Within HSE12s, the (11-20) surface of CoPt3 (R-3m) (6.8 Å film) is found to have a magnetization M of 0.91 μB/atom.